Simulation summary

r2SCAN+rVV10 with HSE06 band edges run on PrOBr (P4/nmm, No. 129), native Br interstitial, Δμ at the growth limit of lowest defect ΔH_f finished: formation energy with Fermi level in mid gap = 4.21 eV
r2SCAN+rVV10 run on RhSr2N(001) surface (P4/mmm, No. 123), top layer half a layer of Rh, then Sr2N finished: tensile surface stress averaged over directions = 0.4 N/m
r2SCAN with HSE06 band edges run on Zn2SnSiAs4 (I-4), Li on Zn's site, site 2c at 0 0.5 0.25, in the growth that favours it most finished: formation energy with Fermi level at valence band top (charge 0) = 0.77 eV, formation energy with Fermi level at valence band top (charge -1) = 0.79 eV
r2SCAN+U+rVV10 run on WRb2Cl6(20-1) surface (C2/m, No. 12), top layer RbCl3, then W finished: tensile surface stress averaged over directions = 0.1 N/m
r2SCAN with HSE06 band edges run on MoBaO4 (P21/m, No. 11), H interstitial (remark: further charges may be stable) finished: emission width at 300 K (hole capture at charge -1) = 0.90 eV
r2SCAN with HSE06 band edges run on SrCuSbOSe2 (P21/m), Se vacancy, site 2e at 0.12 0.25 0.86, in the growth that favours it most (remark: further charges may be stable) finished: formation energy with Fermi level in mid gap = 1.94 eV
HSE06 hybrid DFT run on ScBiO3(10-10) surface (R3c, No. 161), top layer O, then BiSc, from the bulk band edges finished: electron affinity = 2.13 eV
r2SCAN+rVV10 with HSE06 band edges run on AlHg2CuSe4 (I-4, No. 82), vacant Al site, Δμ at the growth limit of lowest defect ΔH_f (remark: further charges may be stable) finished: formation energy with Fermi level in mid gap = 1.82 eV